crystal  space group  theory  net magnetic moment μ [μ_B/atom]
Al4Co4SiGe3  I4mm  DFT (PBEsol)  0.1
TiSc2Te4  Cmmm  HSE06 hybrid DFT  0.2
Al4GdY  F-43m  SOGGA  1.3
CoPt2Mo  P4/mmm  r2SCAN meta-GGA  0.6